Simulation summary

Formula	Space group	Functional	Result
C₁₀H₁₀FNO₃S	P1̄	r2SCAN+rVV10 shifted to the HSE06 gap	n_∞ 1.77; clamped-ion dielectric permittivity ε(∞) 3.14; refractive index at 589 nm 1.85; birefringence in the long-wavelength limit 0.370; optical anisotropy Δn (589 nm) 0.434; energy at which direct absorption first reaches 1 per micrometre 2.50 eV
WMo2S6	P-6m2	r2SCAN+rVV10 shifted to the HSE06 gap	n_∞ 3.35; clamped-ion dielectric permittivity ε(∞) 11.2; refractive index at 589 nm 4.19; birefringence in the long-wavelength limit 0.784; optical anisotropy Δn (589 nm) 1.683; energy at which direct absorption first reaches 1 per micrometre 2.11 eV
Bi₂Hg₃S₂Cl₈	C2/m	r2SCAN+rVV10 shifted to the HSE06 gap	n_∞ 2.21; clamped-ion dielectric permittivity ε(∞) 4.88; refractive index at 589 nm 2.30; birefringence in the long-wavelength limit 0.087; optical anisotropy Δn (589 nm) 0.098; Abbe coefficient 18
Bi₇Fe₃Ti₃O₂₁	Cm	r2SCAN+U shifted to the HSE06 gap	n_∞ 2.35; clamped-ion dielectric permittivity ε(∞) 5.51; refractive index at 589 nm 2.44; birefringence in the long-wavelength limit 0.060; optical anisotropy Δn (589 nm) 0.077; Abbe coefficient 20